First-principles data

| Crystal | Symmetry | Case | Theory | Remark | Result |
|---|---|---|---|---|---|
| bare W(110) substrate | - | ordered monolayer of the carboxylic acid C11H5F17O2 (R-COOH → RCOO* + ½ H2, R = 1H,1H,2H,2H-perfluorodecyl), Γ = 3.54 molecules nm⁻², 1/cell | rev-vdW-DF2 | this kind of calculation missed its lab check; such changes were mostly too negative; a carboxylate has bent over, and binds through its carbon too | change in work function on coating 0.80 eV |
| β-silicon nitride | - | substitutional germanium impurity at the nitrogen site, charge -2, spin 1/2, on the N site with 3 Si at a mean 1.74 Å, about Cs symmetry, nucleus: N with 3 Si at 1.67 to 1.83 Å, 1.83 Å from the atom with the most spin, mean of 2 alike | r2SCAN on HSE06 geometries | this charge is never the stable one; in a test radical the isotropic part was over 25% off the all-electron value | isotropic ¹⁴N hyperfine coupling a 69.2 MHz; axial ¹⁴N hyperfine coupling b (A∥ = a + 2b) 3.82 MHz |
| β-Ga2O3 (C2/m) with F on 5.56% of the O sites (3.2×10²¹ cm⁻³) | - | periodic array of neutral dopants, site beside 3 Ga (1 of them tetrahedral), at the undoped r2SCAN lattice, site symmetry m, no spin-orbit coupling | DFT-r2SCAN | not checked against measurements; another form is close in energy, and other methods may prefer it | Fermi level above the conduction band edge (undoped host with as many electrons in jellium) 1.909 eV |
| one extra H2O molecule (intact or dissociated into two OH groups) in amorphous In-Ga-Zn-O (In:Ga:Zn = 1:1:2) | - | at a site beside a void where it rests at charge 0 as two hydroxyls, with O bonded to Zn at 1.92 Å, Zn at 2.08 Å, In at 2.35 Å, and O bonded to Ga at 1.83 Å, Zn at 1.97 Å, Fermi level at the conduction band minimum, against water vapour | DD-PBE0 | a learned potential made the glass; not checked against measurements, and a related check on crystals missed; without dispersion; one site in one model | formation energy (charge 0) -1.46 eV |
| α-quartz SiO2 | P3221 | Zr on Si's site next to a vacancy of Si, charge 0, atom: Zr with 6 O at 1.91 to 2.79 Å, part of the defect | DFT-r2SCAN | - | Bader charge of Zr (ground state) 2.68 e |
| zinc-blende-type AlN alloyed with B at a cation fraction of 8.33% | - | zero external stress, random alloy modelled by one Al44B4N48 SQS | HSE06 on r2SCAN+rVV10 geometries | not checked against measurements | energy relative to the wurtzite phase 42.9 meV per formula unit |
| amorphous Al2O3 bearing 7.2 OH groups per square nanometer | - | O atom (in C2H4O; bonded to C, and to 2 Al of the surface) of reacted MeCHO (bonded to the surface, from which H2O came loose), coverage 0.90 × 10¹⁴ cm⁻² | r2SCAN on r2SCAN+rVV10 geometries | one small patch, and a learned potential made the glass; the surface is metastable, as it has a lower form; other products may be lower | Bader charge of O (ground state) -1.41 e; Bader charge of O (with the core hole, counting its charge) -0.82 e; adsorbate's gain of Bader electrons with the core hole (which overstates the charge transfer) 0.26 |
| amorphous In-Zn oxide (In:Zn = 1:2) | - | In atom (neighbours O at 2.06, 2.08, 2.17, 2.20 and 2.22 Å; nearest metal Zn at 2.91 Å; 3.12 Å from the defect) at interstitial H (charge 0; as H on metal; nearest metals Zn at 1.8 Å, Zn at 1.8 Å, In at 3.0 Å, In at 3.1 Å and Zn at 3.2 Å) | HSE06 on r2SCAN geometries | a learned potential made the glass; the structure isn't a minimum in HSE06; this method's Ga and In couplings were 30 to 70% too small in two measured radicals; the isotropic part lacks core polarization; this form is never the stable one in HSE06 | isotropic ¹¹⁵In hyperfine coupling -20.2 MHz; principal ¹¹⁵In hyperfine value (smallest in size) -19.7 MHz; principal ¹¹⁵In hyperfine value (middle in size) -20.4 MHz; principal ¹¹⁵In hyperfine value (largest in size) -20.7 MHz |
| clean Si(001)-2×1 | - | reaction SiH4(g) → SiH3* + H* (dissociative adsorption) at the two atoms of one dimer (bare Ge and bare Ge), 2.36 nm² cell | transition-state theory on r2SCAN+rVV10 | this method missed its lab check on barriers | log10 of the rate of crossing the barrier in s⁻¹ (from the gas at 1 Torr, per free site, 400 °C) 1.8; log10 of the rate of crossing the barrier in s⁻¹ (from the gas at 1 Torr, per free site, 600 °C) 2.2; log10 of the rate of crossing the barrier in s⁻¹ (from the gas at 1 Torr, per free site, 800 °C) 2.5; log10 of the rate of crossing the barrier in s⁻¹ (from the gas at 1 Torr, per free site, 1000 °C) 2.7; log10 of the rate constant of crossing the barrier in s⁻¹ (from the adsorbed state, 400 °C) 8.5; log10 of the rate constant of crossing the barrier in s⁻¹ (from the adsorbed state, 600 °C) 9.4 |
| bare silicon (001) surface with a 2×1 reconstruction | - | band of the bend of SiH bonded to three Si (2 modes per cell) at the reacting site after the step H2O(g) → OH* + H* (at the two atoms of one dimer (bare Si and bare Si)), 2.4 nm² surface cell | rev-vdW-DF2 | the product may have lower forms | harmonic wavenumber (intensity-weighted mean) 592 cm-1 |
| amorphous In-Ga-Zn oxide (In:Ga:Zn = 5:1:6) | - | O atom (bonded to 1 In and 3 Zn; 2.90 Å from the defect) at an O vacancy (charge +2; the missing O was bonded to 2 In and 2 Zn; nearest metals Zn at 2.3 Å, In at 2.4 Å, Zn at 2.5 Å, In at 2.6 Å and Zn at 3.0 Å) | HSE06 on r2SCAN geometries | such values missed their lab check; a learned potential made the glass | quadrupole coupling C_Q of ¹⁷O 1.79 MHz |
| titanium disilicide (TiSi2) | Fddd | Pt in solid solution, Δμ_i ≤ 0 and vacancy E_f ≥ 0 as the only bounds on the rich limits, no limits from other compounds | optB86b-vdW on r2SCAN geometries | the same calculation in r2SCAN missed its lab check; this route is in doubt | equilibrium activation energy of diffusion by Si vacancies, from its most stable site (Ti-rich) 1.94 eV; equilibrium activation energy of diffusion by Si vacancies, from its most stable site (Si-rich) 3.86 eV |
| a-HfO2 surface, OH coverage 6.7 nm⁻² | - | etch step *Hf + *OH + HF(g) → *Hf-F + H2O(g) (HF turning OH into H2O), 1.19 nm² supercell | ωB97M-V//r2SCAN+rVV10 | not checked against measurements; one patch of a glass that a learned potential made; other bonds change too | activation barrier (from an intermediate) 0.29 eV; transition-state energy (relative to the separated reactants) -0.70 eV; reverse barrier (from the adsorbed products) 0.79 eV |
| bare bixbyite In2O3(111) | - | reaction SiMe3(NMe2) → SiMe3* + NMe2* (dissociative adsorption), 1.78 nm² cell | r2SCAN+rVV10 | - | zero-point correction to the activation barrier (from the adsorbed state) -0.03 eV; zero-point correction to the transition-state energy (relative to the separated reactants) -0.03 eV; zero-point correction to the adsorption energy before reaction -0.01 eV; zero-point correction to the reaction energy (from the separated reactants to the product) -0.01 eV |
| amorphous In-Ga mixed oxide with a molar In-to-Ga ratio of 3:1 | - | O atom (bonded to 3 In and 1 Ga at 2.10 to 2.20 Å), no defects, quench #4 | LAK on r2SCAN geometries | such values missed their lab check; a learned potential made the glass | quadrupole coupling C_Q of ¹⁷O 2.15 MHz |
| sinoite (disilicon dinitride oxide) | - | substitutional iron impurity at the silicon site, charge -1, spin 5/2, about C1 symmetry, nucleus: Si with 1 O at 1.63 Å and 3 N at 1.67 to 1.74 Å, 2.98 Å from the atom with the most spin, mean of 2 alike | DD-PBE0 on HSE06 geometries | the isotropic part lacks core polarization | isotropic ²⁹Si hyperfine coupling a -2.79 MHz; axial ²⁹Si hyperfine coupling b (A∥ = a + 2b) -0.57 MHz |
| amorphous mixed oxide of indium, gallium and zinc in the atomic proportions 4:2:3 | - | Zn atom (bonded to 5 O at 1.99 to 2.37 Å), no defects, quench #2 | r2SCAN with semicore states | such values missed their lab check; a learned potential made the glass | quadrupole coupling C_Q of ⁶⁷Zn -13.4 MHz |
| the reaction SiHN(C(CH3)(NCH3))(CH3)* → Me-amd* + SiH* on Ni-terminated δ-Ni2Si(100) (axes b < a < c) | - | Me-amd: N,N'-dimethylacetamidinate | r2SCAN+rVV10//rev-vdW-DF2 | not checked against measurements | reaction energy (each species adsorbed separately) 0.32 eV |
| intrinsic stacking fault on (1 1 1) with displacement vector 1/6[1 1 -2] in fcc Au | - | - | LAK + Landauer transport | the same calculation in r2SCAN missed its lab check | specific resistance 0.0563 fΩ m²; mean electron reflection probability 4.57 %; Landauer conductance per area 0.8106 ×10¹⁵ S/m² |
| gas-phase dissociative ionization e⁻ + GeCp2 → GeCp⁺ + Cp + 2 e⁻ | - | - | PBE0-D3(BJ)//ωB97X-D3(BJ) | not checked against measurements | thermochemical threshold energy at 0 K 7.80 eV |
| clean (101) face of TiO2 in the anatase structure | - | surface O atom (bonded to 2 Ti, and to Si of the adsorbate; level with the adsorbate-free surface's top heavy atom) beside reacted SiMe3Cl (split into C3H9Si (on O) and Cl (on Ti)), coverage 0.86 × 10¹⁴ cm⁻² | r2SCAN ΔSCF on r2SCAN+rVV10 geometries | its lab check passed, but had no case like this; other products may be lower | core-level O 1s binding energy (from the vacuum level of the adsorbate-free surface, calibrated to one measured line) 536.72 eV; core-level O 1s binding-energy shift (relative to the substrate's own line) 1.13 eV; initial-state part of the O 1s shift (relative to the substrate's own line) 0.39 eV; final-state (screening) part of the O 1s shift (relative to the substrate's own line) 0.74 eV |
| wurtzite ZnO with Ca on 25% of the cation sites | - | (0001) film at 0% biaxial strain, one quasi-random Zn36Ca12O48 cell | DFT (LDA) | the same calculation in r2SCAN+rVV10 missed its lab check | optical permittivity perpendicular to c 4.32; optical permittivity along c 4.36 |
| amorphous mixed oxide of indium, gallium and zinc in the atomic proportions 4:1:1 | - | O atom (bonded to 2 In and 1 Ga; to 3 In and 1 Ga without the defect; 3.33 Å from the defect) at an O vacancy holding one H (charge -1; as H on metal; the missing O was bonded to 3 In and 1 Ga; nearest metals In at 1.6 Å, In at 1.7 Å, In at 2.5 Å, In at 3.3 Å and In at 3.4 Å) | DFT-r2SCAN | such values missed their lab check; a learned potential made the glass; it may ionize in a larger cell; metals trap two of the electrons, and in HSE06 such forms are almost never as stable as charge +1 | quadrupole coupling C_Q of ¹⁷O -2.90 MHz; field-gradient asymmetry η 0.66 |
| HZO (HfZrO4) | Pc | substitutional yttrium impurity at the hafnium site, total magnetization (μB): 2 for q = +1, 1 for q = 0, metastable minimum for q = 0 | DFT-HSE06 | the same atoms are lower as another defect; such values missed their lab check | effective phonon energy (charge +1, along the +1/0 configuration coordinate) 27 meV; relaxation energy (charge 0, from the geometry of charge +1) 1.34 eV; Huang Rhys factor (charge 0, from the geometry of charge +1) 38; effective phonon energy (charge 0, along the +1/0 configuration coordinate) 30 meV; emission width at 0 K (electron capture at charge +1) 0.57 eV |
| amorphous mixed oxide of indium, gallium and zinc in the atomic proportions 1:2:1 | - | O atom (bonded to 2 In and 1 Ga; 3.37 Å from the defect) at an O vacancy (charge 0; the missing O was bonded to 1 In and 2 Ga; nearest metals In at 1.6 Å, Ga at 1.7 Å, Ga at 2.1 Å, Ga at 3.5 Å and Ga at 3.7 Å) | DFT-r2SCAN | such values missed their lab check; a learned potential made the glass | quadrupole coupling C_Q of ¹⁷O 4.99 MHz; field-gradient asymmetry η 0.76 |
| O in place of one Si atom in the top plane of the Si-terminated IrSi(011) surface | - | axes b < a < c, O relaxes off the site | r2SCAN+rVV10 on rescaled rev-vdW-DF2 geometries | the same calculation in rev-vdW-DF2 missed its lab check on pure metals; a whole plane shifted sideways, so it may depend on the slab's size | substitution energy (O taken from gaseous H2O minus H2, Si returned to solid Si) 3.01 eV; segregation energy (from the like site 4.5 Å deep, negative if this site is favored) -2.01 eV |
| gaseous ZrBr4 | - | name: zirconium tetrabromide | r2SCAN-D4//ωB97X-D3(BJ) | - | vertical ionization energy 10.16 eV |
| TaC–monoclinic HfO2–TaC junction with all three layers (001)-oriented | - | model's 3 Hf atoms bonded to six O and one C in the monoclinic HfO2(001) in a stack | PBEsol on r2SCAN geometries | atoms' shifts narrowly missed their lab check; one small model of the interface; the shift's zero is unsure by a few tenths of an eV; the frozen core made Hf's shifts 21% too large in test molecules | mean initial-state Hf 4f binding-energy shift (relative to the mean line 3 to 5.5 Å from the metal in the monoclinic HfO2(001)) 0.14 eV; lowest initial-state Hf 4f binding-energy shift (relative to the mean line 3 to 5.5 Å from the metal in the monoclinic HfO2(001)) 0.06 eV; highest initial-state Hf 4f binding-energy shift (relative to the mean line 3 to 5.5 Å from the metal in the monoclinic HfO2(001)) 0.28 eV |
| hafnium nitride (HfN) | Fm-3m | randomly distributed B_N substitutional defects, concentration 24% on the nitrogen sublattice, 12.0 per 100 sites overall, frozen ions, orientationally averaged | r2SCAN + Kubo-Greenwood on PBEsol geometries | not checked against measurements | residual resistivity 25.7 μΩ cm; residual resistivity per defect concentration 2.1 μΩ cm per % of sites |
| a-InGaZnO4 (low density, 5.24 g/cc) | - | O atom (of a hydroxyl; neighbours Ga at 2.00 Å (which has 5 O), In at 2.16 Å (5 O); H at 0.974 Å; 0.97 Å from the defect) at interstitial H (charge -1; as a hydroxyl; nearest metals Ga at 2.5 Å, Ga at 2.7 Å, In at 2.7 Å, Ga at 3.3 Å and Zn at 3.3 Å) | LAK on r2SCAN geometries | such values missed their lab check; a learned potential made the glass; metals trap two of the electrons, and in HSE06 such forms are almost never as stable as charge +1; includes a lasting rearrangement of the glass | quadrupole coupling C_Q of ¹⁷O -6.12 MHz; field-gradient asymmetry η 0.77 |
| Mn in place of Ti at the head-to-tail 90° domain wall on (101) in tetragonal PbTiO3 | - | charge 0, defect at (0.5, 0.5, 0.5) of the non-polar parent's cell, one defect per 89 Å² of wall | r2SCAN+rVV10 | - | shortest bond of Mn (at its best place at the wall) 1.80 Å; Bader charge of Mn (at its best place at the wall) 1.99 e; magnetic moment of Mn (at its best place at the wall) 2.64 μB; shortest bond of Mn (in its preferred domain) 1.77 Å; Bader charge of Mn (in its preferred domain) 1.98 e; magnetic moment of Mn (in its preferred domain) 2.62 μB |
| amorphous In-Ga mixed oxide with a molar In-to-Ga ratio of 1:1 | - | O atom (bonded to 1 In and 2 Ga; 3.63 Å from the defect) at interstitial H (charge -1; as H on metal; nearest metals In at 1.8 Å, Ga at 2.7 Å, In at 2.8 Å, Ga at 2.9 Å and Ga at 3.1 Å) | DFT-r2SCAN | not checked against measurements; a learned potential made the glass; usually not the lowest form at this charge; without the cell's charged background, about 0.2 eV higher per unit of positive charge; with the core hole its sign may differ | initial-state O 1s binding-energy shift (relative to its element's mean in the defect-free film) 0.25 eV; initial-state O 1s binding-energy shift (relative to the same atom without the defect) -0.06 eV |